Computed values

compound, space group, method, formation energy from the elements [eV per atom]
monoclinic (C3N3Cl3)(Cl2)2, "Cm, no. 8", r2SCAN+D4, -0.08